{"formula": "GaAl2PAs2", "sg": "P3m1", "case": "at 0.5 GPa", "xc": "GGA-PBEsol", "average volume per atom [A^3/atom]": 21.9}
{"formula": "NiAs-type PtSn", "case": "under uniaxial strain of +1% in the [112̄0] direction", "xc": "GGA-PBEsol", "calculated band gap [eV]": 0.00, "expt.": "unstrained PtSn (B8_1, P63/mmc): band gap 0 eV (a metal, no gap)"}
{"formula": "CuSnO₂", "case": "2D sheet, strained +0.8% along both in-plane axes", "xc": "PET-OMAD-S (machine-learned potential)", "remark": "without LO-TO splitting", "ω_max(Γ) [cm⁻¹]": 538}
{"formula": "Si₃Ge₃P₈", "sg": "#6", "xc": "GGA-PBE", "formation energy per atom [eV atom⁻¹]": 0.12}
{"formula": "TiWAl6", "sg": "P4/mmm", "xc": "GGA-PBEsol", "bulk elastic modulus [GPa]": 132}
{"formula": "InScN₂", "sg": "#156", "xc": "LDA", "effective mass of electrons [m0]": 0.21}
{"formula": "CdGeCO", "sg": "#156", "xc": "MACE-MPA-0 (machine-learned potential)", "lowest optical-branch frequency at the BZ center (negative for an imaginary mode) [cm⁻¹]": 53.25}
{"formula": "NbWO₅", "sg": "#107", "xc": "PET-OMAD-S (machine-learned potential)", "average volume per atom [A^3/atom]": 18.3}
{"formula": "Ag₂CuAl", "sg": "#156", "case": "at the lattice parameters of Ag₂CuSn", "xc": "SCAN", "calculated band gap [eV]": 0.00}
{"formula": "PbZnTe₂", "sg": "#166", "xc": "SCAN", "N(E) within ~0.2 eV of E_F [states/eV per atom]": 0.167, "average Fermi velocity [10⁵ m/s]": 6.259}
{"formula": "Sb2RuFeO6", "sg": "C2/m", "xc": "LDA (VWN)", "net spin moment [μ_B/atom]": 0.42}
{"formula": "In₂GaAlS₆", "sg": "#187", "case": "external pressure of 2 GPa", "xc": "HSE06@PBE", "calculated band gap [eV]": 1.44}